DFT results

Crystal, Symmetry, Method, Energy relative to the hcp structure [meV/atom]
xenon, Fm-3m, LDA, 0.03